Calculated properties

With r2SCAN+rVV10, we obtain for Cs2CdSiSe4 [Pca2_1] a formation energy from the elements of -1.04 eV atom⁻¹.
With Boltzmann equation in r2SCAN+U, we obtain for Sr2AgCu2V3O12 [I4_1/a] (temperature: 300) a r2SCAN+U average phonon linewidth-to-frequency ratio at 300 K of 4.9 % and a fraction of the lattice thermal conductivity from wave-like tunneling at 300 K in r2SCAN with a Hubbard U correction of 64 %.
With r2SCAN+rVV10, we obtain for HgCdAsBr [Pmc2_1] an average effective mass of the heavier carrier of 0.47 mₑ.
With Boltzmann equation in r2SCAN+U, we obtain for Cs3NiO3 [P-1] (temperature: 300) a mean phonon Γ/ω at 300 K (r2SCAN+U BTE) of 7.60 % and a relative contribution of phonon coherences to the lattice thermal conductivity at 300 K (BTE, r2SCAN+U) of 37.00 %.
Calculations on InTeBr [P3m1] with an independent-particle absorption spectrum (r2SCAN+rVV10, shifted to HSE06's gap) yield a theoretical optical absorption edge minus bandgap of 0.02 eV, a Δn at 589 nm of 0.244 and an index of refraction n for 589 nm light of 2.68.
Calculations on molybdenum triboride (MoB3) [R-3m] with DFT-r2SCAN yield a bulk elastic modulus of 280 GPa.
With DFT-r2SCAN, we obtain for Ti2Ta2AlC3 [P63/mmc] a total magnetic moment per atom of 0.00 μ_B/atom.
With DFT-r2SCAN, we obtain for Na2CoF4 [Pbam] a formation energy from the elements of -2.67 eV atom⁻¹.
Calculations on Sc3Zr5Ti [P-62m] with r2SCAN, from the Fermi surface yield a mean intraband plasma frequency of 2.95 eV.
Calculations on Au3NbTe4 [P2/m] with r2SCAN+rVV10 yield a cell volume per atom of 26.2 Å³ per atom.
With DFT-PBEsol, we obtain for Mg5TaN4 [P2/c] a shear modulus μ of 50 GPa and a Young's modulus of 129 GPa.
Calculations on Li2Ca6Sc4O11 [R-3m] with DFT-r2SCAN yield a photon-energy span of the optically clear window above the lowest-lying plasmon mode of 0.00 eV, a photon-energy span of the hyperbolic band of 0.03 eV, a C* of 30, a L* colour parameter of 35, a red–green coordinate a* of 23 and a b* of 18.